Relaxed structures from a DFT study of these cases:
- C on O's site with added H near the interface of amorphous HfO2 on amorphous InGaZnO4
- C on O's site near the interface of amorphous HfO2 on amorphous InGaZnO4

They can include metastable forms and reference structures, such as a clean host or a free molecule. Learned potentials proposed many of the starting structures, and made any amorphous part.

A periodic cell (CGa20HHf40In20O159Zn20, charge +1), relaxed in r2SCAN:
261
Lattice="11 0 0 0 11 0 0 0 26.3517" pbc="T T T"
O 7.9 1.074 0.058
O 6.047 8.444 0.122
In 1.716 9.371 0.246
O 4.394 5.74 0.382
O 5.186 0.141 0.469
O 3.433 8.314 0.643
Ga 0.888 4.356 0.734
In 9.569 2.172 0.883
O 10.407 5.628 0.856
Zn 5.214 2.073 0.987
O 0.212 7.984 1.161
O 7.657 9.804 1.54
O 7.208 5.479 1.624
Zn 6.949 7.523 1.612
In 4.857 9.602 1.809
In 1.909 1.094 1.916
In 9.706 9.528 1.893
O 0.76 10.322 1.901
O 0.725 2.845 1.978
O 1.841 5.372 2.044
Zn 7.27 0.63 2.052
In 3.638 6.627 2.107
O 3.665 2.245 2.244
Ga 9.022 5.546 2.172
O 6.619 2.466 2.319
O 8.751 7.457 2.35
Ga 0.679 6.814 2.538
O 9.246 3.72 2.595
O 9.236 0.95 2.697
Zn 6.204 4.256 2.781
O 5.304 7.778 2.805
O 3.246 10.521 2.831
Zn 3.053 3.883 3.02
O 2.051 7.85 3.161
O 4.615 5.032 3.425
O 5.869 10.903 3.381
Ga 1.718 9.655 3.583
Zn 4.273 1.019 3.723
O 10.459 5.954 3.658
Zn 8.193 2.481 3.757
In 0.104 3.865 3.777
O 10.229 9.274 3.967
O 1.255 0.614 4.123
In 8.998 7.574 4.547
In 10.207 0.355 4.591
O 1.983 3.956 4.65
O 7.56 5.898 4.599
In 5.629 6.922 4.705
Ga 6.797 10.263 4.815
O 6.893 3.131 5.044
O 7.114 8.508 5.001
O 10.189 2.632 5.174
O 3.554 6.555 5.156
O 8.189 0.479 5.265
O 3.755 1.88 5.431
O 2.141 9.424 5.436
In 3.525 4.559 5.876
Ga 7.227 4.683 5.941
Zn 5.558 2.032 5.961
In 2.046 0.616 6.099
Ga 2.906 7.907 6.144
O 5.853 0.002 6.233
O 5.532 5.297 6.451
O 9.802 7.521 6.515
O 10.992 10.749 6.516
O 4.665 8.294 6.802
Zn 0.298 8.798 6.779
Ga 10.656 3.06 6.906
Ga 7.908 0.917 7.046
O 0.071 4.769 7.425
O 8.341 4.799 7.413
O 1.702 7.425 7.422
Ga 4.809 10.02 7.355
O 1.043 1.944 7.573
O 6.603 2.15 7.63
Ga 9.721 6.059 7.584
O 3.147 10.724 7.732
O 9.272 2.123 7.775
Zn 5.447 6.762 7.777
O 3.105 4.314 7.963
O 8.547 10.588 8.144
Zn 1.654 5.678 8.27
In 10.524 0.43 8.505
O 7.172 7.122 8.609
O 0.558 9.497 8.804
Zn 2.2 2.639 8.918
O 5.801 10.368 8.888
In 7.843 3.353 8.956
Zn 5.588 1.331 9.121
In 7.74 9.002 9.098
Ga 2.333 9.943 9.24
O 10.251 6.665 9.34
O 4.523 6.27 9.445
O 4.112 2.456 9.54
Ga 4.302 4.378 9.645
O 3.669 8.815 9.852
O 6.224 4.39 10.075
Ga 10.923 8.314 10.084
O 2.087 5.681 10.205
O 7.035 1.798 10.328
O 2.053 0.309 10.352
O 10.108 0.996 10.454
O 9.058 3.914 10.541
In 6.404 6.538 10.573
Ga 3.131 7.17 10.628
O 9.294 9.024 10.585
Ga 5.127 9.764 10.553
O 1.616 2.779 10.787
Ga 9.66 5.641 10.776
O 6.566 8.667 10.905
O 1.43 8.138 11.139
In 8.341 0.57 11.352
In 3.393 1.586 11.46
Zn 0.623 0.553 11.643
O 3.736 4.202 11.634
Ga 1.735 4.413 11.582
O 8.238 6.411 11.628
Zn 6.653 3.277 11.741
O 10.965 5.087 11.943
C 4.934 0.059 11.975
O 4.537 7.015 12.002
H 5.889 0.536 12.214
In 9.717 3.223 12.457
In 8.691 8.479 12.579
O 0.024 9.924 12.624
Ga 4.477 5.365 12.844
O 7.857 2.153 12.868
Ga 0.998 8.39 13.014
O 4.587 10.118 13.012
O 6.172 4.598 13.12
O 8.051 10.504 13.06
O 10.762 1.646 13.199
O 2.404 0.959 13.259
O 10.408 7.415 13.353
Zn 5.543 8.454 13.387
O 1.482 3.987 13.495
O 2 6.76 13.453
Zn 7.76 5.849 13.698
O 7.208 7.689 13.746
O 9.393 4.614 13.993
Hf 0.266 5.69 14.107
Zn 10.267 10.826 14.06
Zn 3.159 10.453 14.271
Hf 1.441 2.216 14.44
Hf 7.414 0.996 14.66
O 4.211 5.525 14.669
O 1.859 8.949 14.693
O 5.659 2.303 15.053
Hf 2.984 7.174 15.248
O 4.678 8.297 15.174
Hf 5.657 4.281 15.371
O 0.676 0.381 15.548
O 8.956 10.943 15.464
O 7.329 5.266 15.635
O 8.437 2.416 15.709
O 2.898 2.642 15.824
O 0.085 2.895 15.848
O 1.661 5.662 15.822
O 6.089 10.89 15.756
O 10.219 6.053 15.874
Hf 9.176 4.33 16.178
O 3.365 10.768 16.16
Hf 4.538 1.322 16.546
Hf 10.024 1.25 16.6
Hf 5.769 9.079 16.729
Hf 1.258 9.785 16.756
O 7.466 8.133 16.91
O 2.356 7.909 17.091
O 10.766 8.304 17.12
O 5.372 4.314 17.302
Hf 0.585 6.453 17.424
Hf 1.78 3.414 17.453
O 10.876 4.373 17.632
O 5.019 7.436 17.816
O 10.463 10.658 17.83
O 8.286 4.694 17.936
O 5.858 1.523 18.045
Hf 6.731 6.165 18.116
Hf 9.008 8.823 18.127
O 9.315 2.05 18.305
O 3.47 2.343 18.264
O 2.197 10.284 18.386
O 2.106 5.196 18.534
O 5.099 9.951 18.513
O 1.02 1.995 18.562
O 7.956 10.475 18.586
Hf 3.528 8.543 19.005
Hf 5.223 3.273 19.146
O 8.097 7.242 19.169
Hf 9.819 3.852 19.298
O 10.58 6.162 19.294
Hf 9.643 0.486 19.651
Hf 2.547 0.893 19.673
O 5.818 5.358 19.66
O 1.656 7.814 19.672
Hf 6.302 0.291 19.755
O 9.966 8.959 19.963
O 6.839 2.558 20.168
O 4.551 1.315 20.363
Hf 1.383 5.81 20.359
O 8.61 4.844 20.512
O 0.492 0.228 20.605
O 4.266 7.643 20.629
O 2.996 9.978 20.609
O 0.429 4.069 20.696
O 9.673 2.275 20.761
O 4.163 3.875 20.773
O 8.101 0.227 20.949
Hf 9.257 6.749 20.883
Hf 0.781 9.171 21.025
O 2.261 2.042 21.366
O 5.984 9.959 21.438
Hf 4.68 5.765 21.568
Hf 7.561 3.577 21.739
O 0.16 7.06 21.73
O 7.908 7.868 21.85
Hf 0.371 2.281 21.873
O 2.555 5.976 21.963
Hf 4.178 9.274 22.242
Hf 4.131 2.375 22.305
O 6.517 5.241 22.256
Hf 7.895 9.815 22.399
O 2.071 8.734 22.586
O 10.079 9.583 22.56
O 4.036 0.273 22.832
O 8.963 5.652 22.84
O 6.171 2.462 22.875
O 5.083 7.427 23.066
O 4.153 4.327 23.188
O 8.737 2.911 23.257
O 0.608 0.851 23.446
Hf 1.54 7 23.43
O 0.426 3.439 23.512
Hf 7.271 6.748 23.54
O 8.525 0.136 24.019
O 7.253 8.784 24.119
O 3.266 2.163 24.289
Hf 9.704 4.454 24.341
Hf 10.411 10.442 24.367
O 3.971 9.311 24.488
O 6.134 0.328 24.564
Hf 7.325 2.018 24.571
O 0.111 6.056 24.576
O 2.963 6.38 24.68
Hf 4.137 0.282 24.863
O 5.912 5.884 24.852
O 0.629 8.662 24.894
Hf 1.21 2.095 24.996
Hf 3.996 4.374 25.151
O 8.52 6.383 25.238
Hf 4.596 7.46 25.27
O 8.246 3.633 25.597
O 5.568 3.101 25.715
Hf 7.293 10.045 25.79
O 10.816 0.819 25.923
O 10.757 3.367 25.915
Hf 10.184 7.297 25.858
O 9.315 9.267 25.906
O 2.268 3.721 26.017
O 2.397 0.43 26.129
Zn 6.854 4.852 26.194

A periodic cell (CGa20HHf40In20O159Zn20, charge -1), relaxed in r2SCAN:
261
Lattice="11 0 0 0 11 0 0 0 26.3517" pbc="T T T"
O 7.857 1.062 0.054
O 6.039 8.416 0.113
In 1.711 9.338 0.241
O 4.371 5.726 0.431
O 5.164 0.11 0.463
Ga 0.86 4.366 0.719
O 3.427 8.288 0.667
In 9.503 2.196 0.883
O 10.361 5.621 0.89
Zn 5.216 2.048 0.997
O 0.203 7.988 1.127
O 7.609 9.809 1.539
Zn 6.971 7.528 1.603
O 7.171 5.456 1.706
In 4.831 9.595 1.82
In 1.862 1.074 1.91
In 9.683 9.602 1.864
O 0.729 10.328 1.851
O 0.754 2.884 1.996
O 1.837 5.409 1.973
Zn 7.247 0.627 2.07
O 3.645 2.179 2.2
In 3.634 6.632 2.197
O 6.623 2.463 2.321
Ga 8.987 5.549 2.251
O 8.782 7.497 2.306
Ga 0.651 6.804 2.484
O 9.246 0.898 2.65
O 9.223 3.698 2.654
O 5.35 7.783 2.788
O 3.184 10.47 2.825
Zn 2.941 3.808 2.888
Zn 6.187 4.238 2.943
O 1.979 7.865 3.144
O 5.827 10.901 3.412
O 4.487 4.937 3.46
O 10.454 5.967 3.647
Ga 1.603 9.654 3.601
Zn 4.188 0.951 3.726
Zn 8.141 2.467 3.826
In 0.092 3.876 3.812
O 10.326 9.344 3.932
O 1.221 0.649 4.115
O 7.667 6.044 4.52
In 9.121 7.655 4.524
In 10.19 0.42 4.628
O 1.992 4.047 4.57
In 5.786 7.239 4.761
Ga 6.811 10.431 4.868
O 6.751 3.35 4.953
O 3.671 6.899 4.99
O 7.285 8.707 4.983
O 8.153 0.736 5.22
O 10.217 2.656 5.223
O 3.72 1.752 5.401
In 3.63 4.876 5.545
O 2.06 9.492 5.462
Ga 7.269 4.857 5.878
Zn 5.427 2.212 6.007
In 1.998 0.667 6.146
Ga 3.002 8.085 6.183
O 5.641 5.649 6.3
O 5.969 0.141 6.36
O 9.933 7.585 6.462
O 10.936 10.804 6.553
O 4.76 8.559 6.746
Zn 0.386 8.878 6.812
Ga 10.643 3.088 6.979
Ga 7.764 1.048 7.083
O 0.112 4.819 7.347
O 8.381 4.93 7.339
O 1.804 7.509 7.438
O 3.256 4.527 7.545
Ga 9.798 6.139 7.546
Ga 4.88 10.213 7.542
O 6.503 2.364 7.602
O 0.994 1.958 7.682
Zn 5.555 7.011 7.71
O 9.199 2.2 7.784
O 3.136 10.784 7.758
Zn 1.734 5.668 8.121
O 8.443 10.632 8.059
In 10.352 0.466 8.552
O 7.213 7.324 8.622
O 0.629 9.665 8.922
In 7.788 3.588 8.954
O 5.74 10.589 9.114
Zn 5.546 1.578 9.239
Ga 4.189 4.586 9.196
O 4.435 6.558 9.19
Zn 2.001 2.312 9.277
O 10.354 6.709 9.266
In 7.585 9.216 9.261
Ga 2.422 10.081 9.344
O 3.934 2.667 9.54
O 6.037 4.599 9.713
O 2.439 5.357 10.075
Ga 10.944 8.359 10.069
O 3.707 9.001 10.059
O 7.138 2.09 10.233
O 2.24 0.557 10.403
O 9.27 3.974 10.364
In 6.345 6.57 10.482
Ga 3.189 7.181 10.517
O 9.908 0.875 10.56
O 9.29 8.955 10.594
Ga 9.741 5.694 10.713
O 1.015 2.799 10.903
O 1.453 7.896 11.037
O 6.522 8.719 11.056
Ga 5.015 9.878 11.21
In 7.981 0.529 11.391
O 8.218 6.333 11.514
Zn 0.63 0.624 11.566
In 3.667 1.711 11.635
Ga 1.698 4.355 11.579
O 4.57 6.651 11.826
O 0.097 5.316 11.872
C 5.595 0.674 11.96
Zn 6.391 2.696 12.047
O 3.465 3.812 12.056
In 9.914 3.062 12.191
In 8.581 8.327 12.544
O 0.419 9.945 12.557
Ga 4.45 5.116 12.809
O 4.18 9.255 12.797
O 8.076 2.06 12.943
H 5.423 0.397 13.015
Ga 1.101 8.301 12.951
O 6.13 4.33 13.063
O 8.285 10.373 13.123
O 10.86 1.532 13.245
O 10.42 7.476 13.333
O 2.729 0.972 13.354
O 2.039 6.693 13.448
O 1.274 3.913 13.54
Zn 7.774 5.557 13.484
Zn 5.473 8.059 13.46
O 7.175 7.395 13.718
O 9.469 4.486 13.846
Zn 10.251 10.683 13.86
Hf 0.238 5.662 14.038
Zn 3.279 10.246 14.167
Hf 1.491 2.121 14.414
O 4.262 5.47 14.633
Hf 7.565 0.902 14.678
O 1.859 8.82 14.785
O 5.751 2.224 15.096
Hf 2.988 7.076 15.266
O 4.734 8.116 15.326
Hf 5.659 4.199 15.371
O 7.378 5.073 15.493
O 9.117 10.861 15.466
O 0.806 0.317 15.592
O 6.201 10.799 15.747
O 8.551 2.309 15.753
O 2.98 2.61 15.823
O 1.677 5.58 15.833
O 10.22 5.983 15.826
O 0.213 2.812 15.906
Hf 9.185 4.258 16.106
O 3.526 10.634 16.075
Hf 4.567 1.25 16.51
Hf 10.151 1.171 16.612
Hf 1.291 9.678 16.718
Hf 5.785 9.049 16.758
O 7.478 8.074 16.927
O 2.381 7.803 17.149
O 10.772 8.231 17.12
O 5.429 4.32 17.328
Hf 1.789 3.358 17.414
Hf 0.573 6.372 17.394
O 10.872 4.324 17.628
O 8.3 4.667 17.883
O 5.057 7.405 17.937
O 10.478 10.576 17.877
O 5.858 1.471 18.048
Hf 9.021 8.772 18.128
Hf 6.707 6.128 18.174
O 9.348 1.99 18.313
O 3.48 2.298 18.26
O 2.268 10.243 18.333
O 1.04 1.921 18.531
O 2.096 5.141 18.542
O 5.105 9.912 18.556
O 7.955 10.416 18.602
Hf 3.524 8.495 19.012
Hf 5.211 3.226 19.141
O 8.09 7.208 19.195
Hf 9.787 3.821 19.269
O 10.575 6.121 19.296
Hf 9.622 0.452 19.648
Hf 2.539 0.845 19.645
O 5.812 5.314 19.716
O 1.654 7.781 19.711
Hf 6.285 0.243 19.755
O 9.959 8.867 19.992
O 6.832 2.532 20.163
Hf 1.368 5.766 20.347
O 4.543 1.275 20.369
O 8.591 4.819 20.506
O 0.472 0.186 20.599
O 2.962 9.939 20.621
O 0.41 4.024 20.681
O 4.243 7.607 20.675
O 9.642 2.247 20.779
O 4.149 3.833 20.78
Hf 9.25 6.73 20.886
O 8.079 0.189 20.954
Hf 0.773 9.132 21.037
O 2.244 2.001 21.352
O 5.963 9.92 21.461
Hf 4.657 5.721 21.589
Hf 7.548 3.552 21.734
O 0.146 7.016 21.752
Hf 0.356 2.254 21.857
O 7.889 7.832 21.867
O 2.528 5.922 21.974
Hf 4.157 9.227 22.25
Hf 4.106 2.335 22.301
O 6.497 5.203 22.286
Hf 7.876 9.784 22.406
O 2.055 8.687 22.608
O 10.054 9.559 22.573
O 4.003 0.233 22.834
O 6.143 2.43 22.864
O 8.941 5.625 22.851
O 5.073 7.388 23.098
O 4.134 4.292 23.204
O 8.687 2.902 23.288
O 0.586 0.827 23.445
Hf 1.514 6.953 23.434
O 0.383 3.412 23.509
Hf 7.239 6.72 23.553
O 8.492 0.114 24.022
O 7.236 8.76 24.127
O 3.234 2.13 24.283
Hf 9.666 4.44 24.357
Hf 10.382 10.429 24.372
O 3.945 9.276 24.507
O 6.097 0.314 24.56
Hf 7.274 2.011 24.582
O 0.083 6.033 24.608
O 2.944 6.343 24.694
Hf 4.099 0.253 24.86
O 5.885 5.841 24.888
O 0.591 8.647 24.893
Hf 1.178 2.08 24.993
Hf 3.983 4.361 25.168
O 8.483 6.351 25.253
Hf 4.572 7.427 25.309
O 8.22 3.614 25.642
O 5.548 3.07 25.716
Hf 7.253 10.037 25.788
O 10.768 0.83 25.916
O 10.732 3.364 25.926
Hf 10.143 7.29 25.875
O 9.281 9.266 25.917
O 2.244 3.703 26.008
O 2.359 0.404 26.11
Zn 6.832 4.844 26.264

A periodic cell (CGa20HHf40In20O159Zn20, charge -1), relaxed in r2SCAN:
261
Lattice="11 0 0 0 11 0 0 0 26.3517" pbc="T T T"
O 7.812 1.071 0.069
O 6.017 8.427 0.124
In 1.704 9.35 0.229
O 5.158 0.109 0.447
O 4.347 5.744 0.459
Ga 0.846 4.383 0.735
O 3.409 8.301 0.688
In 9.465 2.228 0.891
O 10.35 5.636 0.918
Zn 5.237 2.039 1.005
O 0.203 8.005 1.122
Zn 6.983 7.577 1.622
O 7.596 9.809 1.554
O 7.175 5.493 1.705
In 4.822 9.608 1.822
O 0.74 10.342 1.843
In 1.865 1.095 1.911
In 9.686 9.636 1.862
O 0.757 2.904 2.009
O 1.832 5.428 1.977
Zn 7.268 0.638 2.085
O 3.661 2.183 2.186
In 3.626 6.645 2.248
O 6.64 2.469 2.348
Ga 8.976 5.557 2.289
O 8.8 7.513 2.301
Ga 0.636 6.816 2.478
O 9.267 0.88 2.617
O 9.211 3.702 2.677
Zn 2.931 3.816 2.838
O 5.352 7.8 2.791
O 3.198 10.502 2.82
Zn 6.177 4.247 2.854
O 1.961 7.879 3.144
O 4.505 4.89 3.435
O 5.828 10.917 3.385
Ga 1.618 9.673 3.571
Zn 4.211 0.995 3.733
O 10.457 5.973 3.657
In 0.095 3.885 3.839
Zn 8.154 2.49 3.89
O 10.347 9.349 3.919
O 1.249 0.674 4.096
O 2.012 3.997 4.537
O 7.668 6.015 4.471
In 9.132 7.659 4.515
In 10.225 0.426 4.599
In 5.793 7.22 4.748
Ga 6.85 10.42 4.799
O 3.66 6.82 4.876
O 7.3 8.694 4.951
O 6.771 3.258 5.085
O 8.196 0.694 5.191
O 10.173 2.635 5.198
O 3.767 1.787 5.43
O 2.151 9.507 5.407
In 3.646 4.811 5.515
Ga 7.281 4.844 5.849
In 2.059 0.65 6.111
Zn 5.477 2.161 6.126
Ga 3.012 8.023 6.058
O 6.003 0.14 6.285
O 5.648 5.63 6.273
O 9.93 7.568 6.446
O 0.023 10.744 6.486
O 4.793 8.459 6.602
Zn 0.425 8.826 6.745
Ga 10.588 3.099 6.968
Ga 7.823 0.94 7.07
O 0.183 4.824 7.094
O 8.426 4.848 7.261
O 1.841 7.505 7.351
Ga 4.95 10.106 7.405
O 3.254 4.597 7.526
Ga 9.834 6.063 7.471
O 0.984 1.94 7.599
Zn 5.614 6.99 7.692
O 3.258 10.788 7.728
O 9.211 2.108 7.763
O 6.569 2.184 7.813
O 8.571 10.523 7.974
Zn 1.697 5.688 8.096
In 10.448 0.391 8.447
O 7.298 7.2 8.587
O 0.785 9.665 8.887
O 5.913 10.265 8.905
In 7.841 3.54 9.014
Zn 2.069 2.384 9.079
O 10.605 6.68 9.121
Ga 4.226 4.587 9.153
O 4.532 6.543 9.214
In 7.714 9.109 9.187
Zn 5.673 1.348 9.312
Ga 2.565 10.101 9.32
O 3.931 2.712 9.392
O 9.755 4.127 9.589
O 6.082 4.516 9.708
Ga 0.104 8.304 9.949
O 2.465 5.436 10.076
O 3.779 9.001 10.119
O 2.296 0.549 10.409
O 10.048 0.792 10.463
Ga 9.852 5.682 10.526
In 6.4 6.523 10.458
Ga 3.263 7.189 10.534
O 9.434 8.8 10.458
O 1.226 2.871 10.753
O 8.076 2.657 11.002
O 6.646 8.673 11.038
O 1.511 7.883 11.071
C 5.738 0.863 11.206
Ga 5.181 9.92 11.155
In 10.174 2.846 11.335
In 3.752 1.807 11.398
O 8.3 6.152 11.376
Zn 0.673 0.332 11.493
In 7.992 0.533 11.582
Ga 1.781 4.418 11.58
O 0.003 5.096 11.832
O 4.628 6.674 11.871
O 3.557 3.859 11.993
Zn 6.443 2.65 12.211
In 8.635 8.179 12.385
Ga 4.51 5.125 12.843
O 4.443 9.456 12.826
O 0.675 9.987 12.799
O 8.638 10.148 12.933
O 10.902 1.584 12.99
Ga 1.108 8.236 12.977
O 6.143 4.283 13.206
O 10.452 7.366 13.234
O 3.065 1.189 13.417
O 7.616 1.618 13.413
O 1.377 3.935 13.519
Zn 7.795 5.464 13.457
O 2.027 6.622 13.486
Zn 5.536 8.049 13.457
O 7.204 7.276 13.577
H 3.809 1.58 13.906
Zn 10.222 10.755 13.905
O 9.391 4.53 14.018
Hf 0.158 5.568 14.008
Zn 3.383 10.056 14.25
Hf 1.327 2.138 14.353
O 4.241 5.453 14.662
O 1.854 8.73 14.832
Hf 7.386 1.046 15.203
O 5.536 2.261 15.307
Hf 2.947 6.992 15.323
O 4.678 8.116 15.297
O 0.686 0.328 15.52
Hf 5.622 4.252 15.477
O 9.057 -0.001 15.567
O 7.29 5.212 15.664
O 2.848 2.529 15.819
O 0.162 2.888 15.806
O 10.312 6.061 15.86
O 5.941 10.78 15.898
O 1.737 5.457 15.983
O 8.491 2.472 16.068
Hf 9.135 4.408 16.144
O 3.282 10.629 16.076
Hf 4.366 1.214 16.651
Hf 10.169 1.271 16.734
Hf 1.27 9.714 16.691
Hf 5.721 8.976 16.814
O 7.449 8.084 16.945
O 2.344 7.797 17.19
O 10.755 8.267 17.171
Hf 1.748 3.433 17.351
O 5.329 4.379 17.415
Hf 0.574 6.411 17.466
O 10.81 4.314 17.651
O 10.407 10.605 17.917
O 8.265 4.728 17.987
O 4.995 7.398 17.969
O 5.783 1.502 18.081
Hf 8.995 8.809 18.146
Hf 6.694 6.126 18.222
O 0.964 1.863 18.317
O 3.389 2.345 18.297
O 9.294 1.987 18.447
O 2.203 10.25 18.352
O 2.057 5.148 18.615
O 5.006 9.933 18.563
O 7.877 10.427 18.64
Hf 3.45 8.502 19.043
Hf 5.141 3.254 19.187
O 8.058 7.246 19.228
Hf 9.728 3.842 19.316
O 10.534 6.13 19.331
Hf 9.544 0.441 19.72
Hf 2.429 0.857 19.66
O 1.589 7.786 19.736
Hf 6.209 0.259 19.781
O 5.786 5.33 19.776
O 9.911 8.919 20.017
O 6.762 2.539 20.187
O 4.458 1.285 20.377
Hf 1.322 5.763 20.398
O 0.435 0.233 20.602
O 8.56 4.841 20.582
O 2.88 9.958 20.639
O 0.365 4.013 20.692
O 4.181 7.625 20.704
O 4.087 3.858 20.817
O 9.562 2.263 20.873
Hf 9.207 6.758 20.922
O 7.985 0.219 20.998
Hf 0.73 9.15 21.063
O 2.18 2.033 21.35
O 5.897 9.924 21.476
Hf 4.621 5.739 21.63
Hf 7.492 3.543 21.756
O 0.102 7.045 21.784
Hf 0.296 2.268 21.9
O 7.834 7.856 21.887
O 2.484 5.939 22.017
Hf 4.045 2.347 22.317
O 6.465 5.21 22.326
Hf 4.1 9.235 22.272
Hf 7.811 9.805 22.439
O 2.009 8.706 22.631
O 10.008 9.597 22.575
O 3.949 0.241 22.842
O 6.082 2.433 22.877
O 8.92 5.689 22.906
O 5.033 7.405 23.119
O 4.097 4.31 23.235
O 8.613 2.946 23.339
O 0.555 0.842 23.465
O 0.332 3.434 23.535
Hf 1.471 6.976 23.474
Hf 7.204 6.736 23.574
O 8.458 0.125 24.046
O 7.204 8.768 24.153
O 3.187 2.136 24.283
Hf 9.63 4.457 24.392
Hf 10.342 10.446 24.389
O 6.068 0.313 24.542
O 3.897 9.29 24.53
Hf 7.206 2.037 24.617
O 0.044 6.05 24.643
O 2.905 6.367 24.727
Hf 4.069 0.271 24.864
O 5.842 5.85 24.902
O 0.552 8.657 24.899
Hf 1.149 2.092 25.016
Hf 3.973 4.38 25.2
O 8.432 6.349 25.31
Hf 4.536 7.443 25.341
O 5.519 3.049 25.706
O 8.205 3.613 25.705
Hf 7.217 10.056 25.804
O 10.731 0.847 25.927
O 10.714 3.385 25.947
Hf 10.105 7.306 25.908
O 9.253 9.279 25.932
O 2.23 3.712 26.024
O 2.333 0.426 26.112
Zn 6.887 4.942 26.249
